Simulation summary

According to r2SCAN shifted to the HSE06 gap, ScAl2B28 (space group No. 1) has a 589 nm refractive index for polarization 51° off the c-axis of 2.96, a 589 nm refractive index for polarization 39° off the c-axis of 3.33 and a n(589 nm) at 12° from the a axis of 3.43.
At the r2SCAN shifted to the HSE06 gap level, CaSc2S4 (space group No. 63) shows a refractive index for 589 nm light polarised parallel to the a-axis of 2.80, a refractive index for 589 nm light polarised parallel to the b-axis of 2.76 and a n (E ∥ c, λ = 589 nm) of 2.74.
According to r2SCAN+rVV10 shifted to the HSE06 gap, SnSiTe3 (space group No. 12) has a refractive index for 589 nm light polarised parallel to the b-axis of 2.22, a refractive index at 589 nm for light polarized nearly perpendicular to the ab plane of 3.58 and a n(589 nm) at 4° from the a axis of 4.37.
At the r2SCAN shifted to the HSE06 gap level, Fr3TeF8 (space group I-42m) shows a n(E ⊥ c) at 589 nm of 1.55 and a n (E ∥ c, λ = 589 nm) of 1.51.
At the r2SCAN shifted to the HSE06 gap level, AgCu(SO4)2 (space group No. 148) shows a n(E ⊥ c) at 589 nm of 2.06 and a n (E ∥ c, λ = 589 nm) of 1.65.
According to r2SCAN shifted to the HSE06 gap, melilite-type Ho2Be2GeO7 has a n(E ⊥ c) at 589 nm of 1.86 and a n (E ∥ c, λ = 589 nm) of 1.83.
According to r2SCAN+rVV10 shifted to the HSE06 gap, C2H10MgN8O4 (space group No. 14) has a 589 nm refractive index for polarization 17° off the c-axis of 1.47, a n(589 nm) at 23° from the a axis of 1.71 and a refractive index for 589 nm light polarised parallel to the b-axis of 1.74.
At the r2SCAN shifted to the HSE06 gap level, AgTaMoO6 (space group No. 163) shows a n(E ⊥ c) at 589 nm of 2.87 and a n (E ∥ c, λ = 589 nm) of 2.90.